Calculations on orthorhombic La₃Tl₅ [Cmcm] with r²SCAN yield a resistivity times mean free path along worst axis of 36.5 ×10⁻¹⁶ Ω m².

With r²SCAN, we obtain for Hf2ZrInB [P4/mmm] a resistivity times mean free path along worst axis of 17.5 ×10⁻¹⁶ Ω m².

Calculations on hexagonal Y₂AuC [P6₃/mmc] with r²SCAN yield a resistivity times mean free path along worst axis of 32.5 ×10⁻¹⁶ Ω m².

Calculations on tetragonal Y₂TiNi₃Ge₄ [P4̄m2] with r²SCAN yield a resistivity times mean free path along worst axis of 132 ×10⁻¹⁶ Ω m².

With r²SCAN, we obtain for tetragonal YCoRhSi₂ [I4̄m2] a resistivity times mean free path along worst axis of 19.4 ×10⁻¹⁶ Ω m².

With r²SCAN, we obtain for tetragonal Ag₂ZnBi [P4/mmm] a resistivity times mean free path along worst axis of 12.6 ×10⁻¹⁶ Ω m².

Calculations on tetragonal Cu₂NbSe₄ [P4̄2m] with r2SCAN+rVV10 yield a resistivity times mean free path along worst axis of 42.2 ×10⁻¹⁶ Ω m² and a spin polarisation of current of -38 %.

Calculations on tetragonal Sr₂ScPd₄Ge₃ [P4̄m2] with r²SCAN yield a resistivity times mean free path along worst axis of 45.8 ×10⁻¹⁶ Ω m².

With r²SCAN, we obtain for monoclinic Mg₃Pt₇ [C2/m] a resistivity times mean free path along worst axis of 21.4 ×10⁻¹⁶ Ω m².

With r²SCAN, we obtain for tetragonal Ba₂Pt₄ZnGe₃ [P4̄m2] a resistivity times mean free path along worst axis of 26.0 ×10⁻¹⁶ Ω m².

Calculations on Sc3Te2S2 [C2/m] with r²SCAN yield a resistivity times mean free path along worst axis of 51.6 ×10⁻¹⁶ Ω m².

With r²SCAN, we obtain for ErCo4B4 [P42/nmc] a resistivity times mean free path along worst axis of 54.3 ×10⁻¹⁶ Ω m².

With r²SCAN, we obtain for orthorhombic Ti₄Sb₂P [Pbam] a resistivity times mean free path along worst axis of 38.4 ×10⁻¹⁶ Ω m².

Calculations on tetragonal La₂Ni₃CuAs₄ [P4̄m2] with r²SCAN yield a resistivity times mean free path along worst axis of 34.9 ×10⁻¹⁶ Ω m².

Calculations on BaSr2LaPd [P4/mmm] with r²SCAN yield a resistivity times mean free path along worst axis of 43.7 ×10⁻¹⁶ Ω m².

With r²SCAN, we obtain for tetragonal Sr₄AuIn₃ [P4/mmm] a resistivity times mean free path along worst axis of 23.9 ×10⁻¹⁶ Ω m².